First-principles data

Within r2SCAN+rVV10, AlBr2Cl (Amm2) is found to have an electron m* (∥ a) of 0.55 m0, a me* along c of 0.68 m0 and an electron effective mass me* along the b direction of 0.75 m0.

Within r²SCAN, SnFe2Sb2 (C2/c) is found to have a volume per atom of 21.0 A^3/atom.

Within r2SCAN+rVV10, IrMgSr2 (R3m) is found to have a 400–700 nm absorption cross section per volume of a sphere in water in the small-particle limit of 27 μm²/μm³ and a 700–1350 nm absorption cross section per volume of a sphere in water in the small-particle limit of 9.3 μm²/μm³.

GaRh5Mg2B2 (P4/mbm) was studied in r²SCAN, where its compression modulus equals 200 GPa.

RuTi2Zr (P4/mmm) was studied in r²SCAN, where its dip position in the reflection spectrum equals 400 nm and its reflectivity at the dip equals 54 %.

RhGa2Ac3O9 (P-3m1) was studied in r²SCAN, where its heat of formation equals -2.75 eV per atom.

Rh4Ce5 (Pnma) was studied in r²SCAN, where its minimum Ce–Rh interatomic distance equals 2.67 Å and its smallest rhodium–rhodium separation d_min equals 2.82 Å.

Ca2Au3Zn4Sn (P-4m2) was studied in r²SCAN, where its width of the photon-energy range with hyperbolic dispersion equals 0.00 eV and its interband ε2 averaged over 800–2500 nm equals 38.

Ga5CuTe8 (P-42m) was studied in r2SCAN+rVV10, where its average Cu Bader charge equals 0.19 e, its average Ga Bader charge equals 0.67 e and its average Te Bader charge equals -0.44 e.

Within r2SCAN shifted to the HSE06 gap, zinc pyrovanadate (P-1) is found to have a refractive index in the long-wavelength limit of 2.14, a high-frequency relative permittivity of 4.58, an optical constant n at 589 nm of 2.23, a long-wavelength birefringence of 0.115, a birefringence at a wavelength of 589 nm of 0.118 and a constringence of 17.

Ga2MnTi (P4/mmm) was studied in r²SCAN, where its elastic stiffness C11 equals 174 GPa, its elastic stiffness C12 equals 60.9 GPa, its elastic stiffness C13 equals 71.5 GPa, its elastic stiffness C33 equals 190 GPa, its elastic stiffness C44 equals 96.9 GPa and its elastic stiffness C66 equals 72.1 GPa.

CuC10N2H8Cl4 (P-1) was studied in r2SCAN+rVV10, where its net spin moment equals 0.00 μ_B/atom.

Within r²SCAN, Sn4Cu4Sr3 (I-43m) is found to have a reflectivity at 450 nm of 50 %, a reflectivity at 550 nm of 55 %, a reflectivity at 633 nm of 57 % and a reflectivity at 650 nm of 56 %.

Within r²SCAN, AuAg2Ca3 (Cmmm) is found to have a real part of the dielectric constant at a wavelength of 633 nm of -6.1 and an imaginary permittivity ε″ at 633 nm of 7.8.

Within r2SCAN+U, MnAl2TiO6 (R3) is found to have an elastic stiffness C15 of 5.2 GPa.

Au2RhLa (I4/mmm) was studied in HSE, where its calculated VBM–CBM gap equals 0.00 eV.

BaCmF5 (C2/c) was studied in r²SCAN, where its heat of formation equals -4.24 eV per atom.

Mn2OF3 (Cmcm) was studied in r2SCAN+U, where its formation energy relative to the convex hull equals 33 meV/atom and its ρ_calc equals 4.24 g/cc.

Within r2SCAN+rVV10, ULi2Rb2S4 (C2/m) is found to have a magnitude of e²qQ/h at the Li site of 0.042 MHz and a highest Li NQR frequency of 0.023 MHz.

KNiCoCl6 (P312) was studied in r2SCAN+U+rVV10 shifted to the HSE06 gap, where its ordinary refractive index at 589 nm equals 1.98 and its refractive index along the c axis at 589 nm equals 1.89.

IrLa2Ge2 (C2/m) was studied in r²SCAN, where its lanthanum 5d occupation number per atom equals 2.1, its normalized first moment of the occupied La 5d projected density of states about EF equals -2.33 eV, its lanthanum 4f occupation number per atom equals 0.2, its normalized first moment of the occupied La 4f projected density of states about EF equals -1.60 eV, its iridium 5d occupation number per atom equals 8.0 and its normalized first moment of the occupied Ir 5d projected density of states about EF equals -2.53 eV.

BaPt2ZnGa (I-4m2) was studied in r²SCAN, where its minimum Pt–Ga interatomic distance equals 2.57 Å, its minimum Pt–Zn interatomic distance equals 2.57 Å and its minimum Ba–Pt interatomic distance equals 3.40 Å.

Within HSE, Zr2Tl3LiS6 (C2/m) is found to have a calculated VBM–CBM gap of 1.51 eV.

Within r²SCAN, Au6YCa (C2/m) is found to have an yttrium 4d occupation number per atom of 2.2, a normalized first moment of the occupied Y 4d projected density of states about EF of -3.33 eV, a gold 5d occupation number per atom of 9.7 and a normalized first moment of the occupied Au 5d projected density of states about EF of -4.50 eV.

Within r²SCAN, Sn5Ba4Ge2 (P2/m) is found to have a volume per atom of 34.1 A^3/atom.

Within r2SCAN+rVV10, C7H8BBrO3 (P-1) is found to have an electron DOS effective mass of 7.4 m0, an effective conduction band density of states (300 K) of 5e+20 per cm³, an E_CB2 − E_CB1 of 0.08 eV, a hole effective mass mh* of 6.2 m0, a valence-band density-of-states effective mass of 8.2 m0 and a hole effective density of states (Nv) at 300 K of 5.9e+20 per cm³.

Within r2SCAN+rVV10, Sn2RbCs2Br7 (I4/mmm) is found to have a valence-band hole effective mass within the ab plane of 0.11 m0.

Within r²SCAN, Pm3OSF5 (Pm) is found to have a heat of formation of -4.05 eV per atom.

Within r2SCAN+rVV10, Bi4Zn2SrBa (I4mm) is found to have a 400–700 nm absorption cross section per volume of a sphere in water in the small-particle limit of 9.8 μm²/μm³ and a 700–1350 nm absorption cross section per volume of a sphere in water in the small-particle limit of 9.3 μm²/μm³.

Within r²SCAN, CrMg2CaN4 (Pmn2_1) is found to have a minimum Cr–N interatomic distance of 1.72 Å, a minimum Mg–N interatomic distance of 2.06 Å and a minimum Ca–N interatomic distance of 2.31 Å.

KAgCu2Cl4 (I222) was studied in r2SCAN+rVV10, where its minimum Cu–Cl interatomic distance equals 2.14 Å, its minimum Ag–Cl interatomic distance equals 2.61 Å and its minimum K–Cl interatomic distance equals 3.19 Å.

Within r²SCAN, FeSm2N3 (Immm) is found to have an energy separation to the next valence band of the same spin of 0.05 eV.